Computed values

Ga2SeTe2 (Cc); OFR2 (remark: doubtful: it includes the strain energy of another functional's geometry); E_form: -0.42 eV/atom
Hf5MoSi4 (P4/m); SCAN (remark: doubtful: it includes the strain energy of another functional's geometry); E_form: -0.78 eV/atom
Al2Ru3Ta (P4/mmm); rVV10 (remark: doubtful: it includes the strain energy of another functional's geometry); E_form: -0.63 eV/atom
CaZrO3 (R3c); WC (remark: doubtful: it includes the strain energy of another functional's geometry); E_form: -3.39 eV/atom; vs measured: CaZrO3 (Pnma): formation enthalpy = -1765.2 kJ/mol (298 K)
GeBiTe3 (P-31m), 2D sheet, number of layers: 1; r2SCAN+D3(BJ); E_form: -0.11 eV/atom
As2Te2S (C2/m); DFT (LDA) (remark: doubtful: it includes the strain energy of another functional's geometry); E_form: -0.03 eV/atom
IrCuK2H6 (P-3m1); vdW-DF3-opt1 (remark: doubtful: it includes the strain energy of another functional's geometry); E_form: -0.32 eV/atom
BiSrCsBr6 (P312); hybrid DFT (HSE06) (remark: doubtful: it includes the strain energy of another functional's geometry); E_form: -1.64 eV/atom
Ca2NbN3 (C2/c); DFT (r2SCAN); E_form: -1.43 eV/atom
Al6Ga2N4Sb3As (Cm); DFT (PBEsol); E_form: -0.36 eV/atom
C16 CuAl2; MACE-MPA-0 (machine-learned potential); E_form: -0.15 eV/atom; vs measured: formation enthalpy = -9.75 kcal/mol, or -0.141 eV/atom (298 K)
SnGa2Te (I-42d); DFT (r2SCAN); E_form: -0.19 eV/atom